vapor-phase conversion of Ga(C₂H₅)₃ and SiH₂Cl₂ into Ga(C₂H₅)₂Cl and SiH₂ClCH₂CH₃ by exchange of ligands
functional: r2SCAN-D4//ωB97X-D3(BJ)
remark: not checked against measurements
enthalpy barrier at 298 K with respect to the free reactants on the singlet potential energy surface: 71.5 kJ mol⁻¹

gas-phase reaction SnCl3(NEtMe) → SnCl3(NHMe) + C2H4
functional: CCSD(T)//PBE0-D3(BJ)
remark: not checked against measurements
one-step enthalpy of the transition state relative to the reactants at 298 K: 272.9 kJ mol⁻¹

gas-phase ligand-exchange pathway from Pt(acac)2 + AlH₃ to PtH(acac) + AlH₂(acac), acac: acetylacetonate
functional: r2SCAN-D4//ωB97X-D3(BJ)
remark: not checked against measurements; a far lower saddle may exist
enthalpy barrier at 298 K with respect to the free reactants on the singlet potential energy surface: -27.6 kJ mol⁻¹

gas-phase reaction HfCp2Cl2 + SiH(OSiH3)3 → Hf(Si(OSiH3)3)CpCl2 + CpH, second reactant: a molecular model of a hydride; surface modeled: silica
functional: r2SCAN-D4//ωB97X-D3(BJ)
remark: not checked against measurements
enthalpy barrier at 298 K with respect to the free reactants on the singlet potential energy surface: 222.2 kJ mol⁻¹